W (Im-3m), La replacing W at the peak of the γ-surface path for a 1/2[1-11] displacement on (110) by r2SCAN (remark: not checked against measurements) -> segregation energy at the site closest to the fault plane (negative = bound) -1.697 eV, change in fault energy per 1% of sites, estimated for a dilute random solid solution -83.9 mJ/m²
Sn_Co defect 0.9 Å beneath the Co/Si-terminated (100) surface of CoSi, off-site relaxation of Sn by BEEF-vdW on rescaled rev-vdW-DF2 geometries (remark: the same calculation in rev-vdW-DF2 missed its lab check on pure metals) -> segregation energy relative to the equivalent site 4.3 Å below the surface (negative if this site is favored) -4.27 eV
AlAs (F-43m), Tl_Al at the ISF on the (111) plane, defect charge of 0 by HSE06 on r²SCAN geometries (remark: not checked against measurements) -> segregation energy at the site closest to the fault plane (negative = bound) -0.009 eV, ΔE_seg (most favorable site near the fault, negative = segregation favored) -0.019 eV
AlP (F-43m), B_Al at the ISF on the (111) plane, defect charge of 0 by HSE06 on r²SCAN geometries (VASP) (remark: not checked against measurements) -> segregation energy at the site closest to the fault plane (negative = bound) 0.026 eV, ΔE_seg (most favorable site near the fault, negative = segregation favored) -0.014 eV
Ge (Fd-3m), Al_Ge at the ISF on the (111) plane, defect charge of -1 by PBEsol on rescaled r²SCAN geometries (VASP) (remark: not checked against measurements) -> segregation energy at the site closest to the fault plane (negative = bound) 0.004 eV, ΔE_seg (most favorable site near the fault, negative = segregation favored) -0.002 eV
Mo (Im-3m), Ti on Mo's site at the coherent twin boundary on (112) by RPBE on r²SCAN geometries (remark: not checked against measurements) -> segregation energy at the site closest to the fault plane (negative = bound) 0.105 eV
RuAl (Pm-3m), Ta_Al at the unstable stacking fault (USF) of the [001](110) slip system by r2SCAN (remark: not checked against measurements; the reference site may not be converged; this method probably overstates the magnetism; the straight path's top, though a path that relaxes sideways is lower) -> segregation energy at the site closest to the fault plane (negative = bound) 0.911 eV, ΔE_seg (most favorable site near the fault, negative = segregation favored) -0.007 eV
Ru (P63/mmc), V substituting for Ru at the I2 intrinsic stacking fault on (0001) by PBEsol on r²SCAN geometries (remark: not checked against measurements; the reference site may not be converged) -> segregation energy at the site closest to the fault plane (negative = bound) -0.041 eV
one carbon atom incorporated on the tungsten sublattice of tetragonal WSi2 at 1.2 Å below the silicon-terminated (112) face, off-site relaxation of C by r²SCAN+rVV10 on rescaled rev-vdW-DF2 geometries (remark: the same calculation in rev-vdW-DF2 missed its lab check on pure metals; a host atom moved far off its site; metastable, as a structure with a displaced host atom lies lower; reference state: metastable, as a structure with a displaced host atom lies lower) -> segregation energy relative to the equivalent site 5.1 Å below the surface (negative if this site is favored) -1.79 eV
IrAl (Pm-3m), Ti substituting for Al at the (110) antiphase boundary, 1/2[1-11] translation, with the structure then moved off ideal parallel to the fault plane by RPBE on r²SCAN geometries (remark: not checked against measurements) -> segregation energy at the site closest to the fault plane (negative = bound) -0.296 eV
SiC (F-43m), Sc substituting for Si at the (111) coherent twin boundary, rotational twin, charge state -1 by r2SCAN (remark: not checked against measurements) -> dopant segregation energy at the site closest to the fault plane, taken from the side of the polar fault with the lower dopant energy, negative values meaning segregation is favored 0.032 eV, minimum segregation energy over sites near the planar fault, for the side of the polar fault on which the defect has the lower energy, negative if bound to the fault -0.136 eV
Si-terminated MnP-type RhSi(011) with one Si atom replaced by Hf at a depth of 1.4 Å, unit cell with b < a < c by RPBE on rescaled rev-vdW-DF2 geometries (remark: the same calculation in rev-vdW-DF2 missed its lab check on pure metals; a whole plane shifted sideways, so it may depend on the slab's size; reference state: a whole plane shifted sideways, so it may depend on the slab's size) -> segregation energy relative to the equivalent site 4.2 Å below the surface (negative if this site is favored) -0.09 eV
Cu (Fm-3m), Co substituting for Cu at the (111) coherent twin boundary by PBEsol on r²SCAN geometries (remark: not checked against measurements) -> segregation energy at the site closest to the fault plane (negative = bound) 0.032 eV, ΔE_seg (most favorable site near the fault, negative = segregation favored) -0.008 eV
Al (Fm-3m), Co on Al's site at the intrinsic stacking fault on (111) by PBEsol on r²SCAN geometries (remark: not checked against measurements; the reference site may not be converged) -> segregation energy at the site closest to the fault plane (negative = bound) 0.101 eV, ΔE_seg (most favorable site near the fault, negative = segregation favored) -0.067 eV
AlSb (F-43m), As on Al's site at the intrinsic stacking fault on (111), charge 0 by HSE06 on r²SCAN geometries (VASP) (remark: not checked against measurements) -> segregation energy at the site closest to the fault plane (negative = bound) -0.116 eV
MoSi2 (I4/mmm), Ti substituting for Mo at the (110) stacking fault, one half-crystal displaced by 1/4[1-11] relative to the other by RPBE on r²SCAN geometries (remark: not checked against measurements) -> segregation energy at the site closest to the fault plane (negative = bound) -0.254 eV